DFT results

Formula; Space group; Functional; Result
VMg3Br8; R-3m; r2SCAN+U+rVV10; energy separation to the next valence band of the same spin 0.01 eV
Fe4BaO7; P63/m; r2SCAN+U shifted to the HSE06 gap; "long-wavelength limit of the optical refractive index n_∞ 2.09; electronic dielectric constant 4.38; index of refraction n for 589 nm light 2.18; birefringence in the long-wavelength limit 0.033; birefringence value (Δn) at λ = 589 nm 0.047; ν_d 16"